- In6PAs5 (C222, orthorhombic), +1% (100) biaxial strain: PET-MAD-S 1.6 (machine-learned potential) cell volume per atom 28.2 Å³ per atom
- ordered Hg0.2Mg0.8S (I-4, tetragonal), ε_[110] = +3%, uniaxial: LAK calculated direct gap Eg,dir 3.132 eV